Computed values

We ran r2SCAN on cubic platinum silicide (Fm-3m, No. 225) and found that its DOS within ~0.2 eV of E_F is 0.393 states/eV per atom, its mean Fermi speed is 10.08 10⁵ m/s and its ΔE relative to Pnma is 385.6 meV/atom.